Computed values

According to DD-PBE0 on HSE06 geometries, an O-site vacancy (VO) in rutile titanium(IV) oxide (P4₂/mnm) (charge 0, spin 1, about C1 symmetry, nucleus: Ti with 6 O at 1.98 to 2.05 Å, 5.45 Å from the atom with the most spin) (remark: not checked against measurements) has an e²qQ/h of ⁴⁷Ti of 25.8 MHz.